Calculated properties

Crystal, Symmetry, System, Method, Enthalpy of formation [eV atom⁻¹], experimental value
Pb2HgCrO6, P-1, -, r2SCAN, -1.41, -
La2ZnTiO6, R-3, -, HSE06, -3.10, -
Tl2HfCl6, Fm-3m, -, r²SCAN+rVV10, -1.84, -
SrBeGe, P-6m2, -, r2SCAN, -0.44, -
Cs3IO(IO3)2, P1, -, r²SCAN+rVV10, -1.07, -
MnFeCo2, F-43m, -, r2SCAN, -0.02, -
KCa(OH)3, R3c, -, r²SCAN+rVV10, -1.80, -
Cs3GaTe3, P-62m, -, r2SCAN, -1.09, -
Cu6B24S13, F23, -, r²SCANh, -0.41, -
Li3Ni2O5, C2/m, -, r2SCAN, -1.61, -
CNI, R3m, -, rev-vdW-DF2, 0.57, formation enthalpy 166.2 kJ/mol (298 K)
BaAuAs, P6_3/mmc, -, r2SCAN, -1.09, -
Eu2RhPd, Amm2, -, PBE, -0.53, -
Li3AsF6, C2/m, -, r2SCAN, -2.76, -
Ca11N8, P-1, -, r2SCAN, -0.78, -
Tl2InBr3, Cmcm, -, r²SCAN+rVV10, -0.87, -
Li2C6Te, P-3m1, -, r²SCAN+rVV10, -0.31, -
Mg2MnGe2, Cmcm, -, r2SCAN, -0.22, -
CoCrGe2O6(OH)2, P1, -, r2SCAN, -1.64, -
CeIrIn, P-62m, -, PBE, -0.67, -
CsRbO, Pnma, -, r2SCAN, -1.07, -
perovskite CsCaH3, Pm-3m, -, r2SCAN, -0.51, -
LiAuBr4, C2/c, -, HSE06+D3, -0.67, -
Ba3Mn4O9, P-6m2, -, r²SCAN+U, -2.42, -
HfO, P-62m, -, r2SCAN, -2.79, -
EuTaN2, Fd-3m, -, r2SCAN, -1.35, -
PdBi2, I4/mmm, -, r²SCAN+rVV10, -0.17, -
NaLaI4, P2/m, -, HSE06+D3, -1.58, -
La3SbSe3, P2_13, -, HSEsol, -2.08, -
Cu2PdI4, P-1, NM calculation, HSE06+D3, -0.24, -
Li7Lu3Cu2As6, P31m, -, r2SCAN, -1.00, -
LiAlGeO4, I-4, -, r2SCAN, -2.44, -